DFT results

polar o-phase (Pca21) ZrO2 (111) film with 8 layers of metal ions and vacuum on both sides, c as the polar axis, uptake of 4 H2O per surface in a 46 Å² cell by LDA on r2SCAN+rVV10 geometries (remark: not checked against measurements; some molecules are loosely bound and turn easily; sensitive to the arrangement of H) → vacuum level at the polarization's positive face minus that at its negative face -3.99 eV
polar o-phase (Pca21) HfO2 (101) film with 8 layers of metal ions and vacuum on both sides, polar along c, both faces bare by r2SCAN on r2SCAN+rVV10 geometries (remark: not checked against measurements; it may have no barrier to the lower form; only metastable) → vacuum level at the polarization's positive face minus that at its negative face -2.64 eV
polar o-phase (Pca21) Hf0.5Zr0.5O2 (001) film with 6 layers of metal ions and vacuum on both sides, polar axis c, Hf and Zr in alternate planes, at -1.5% biaxial strain, with 1 × (OH⁻ added on the positive face and H⁺ added on the negative face) per 26 Å² cell by r2SCAN+rVV10 (remark: not checked against measurements; sensitive to the arrangement of H) → vacuum level at the polarization's positive face minus that at its negative face -0.46 eV